DFT results

Calculations on the Ge_{Al}–Li_{Al} pair in w-aluminium nitride (charge 0, spin 1/2, about Cs symmetry, nucleus: Al with 4 N at 1.87 to 1.90 Å, 1.89 Å from the atom with the most spin) with DD-PBE0 on HSE06 geometries (remark: the isotropic part lacks core polarization) yield a ²⁷Al Fermi contact coupling A_iso of -27.2 MHz and a b(²⁷Al) = (A∥ − A_iso)/2 of 1.10 MHz.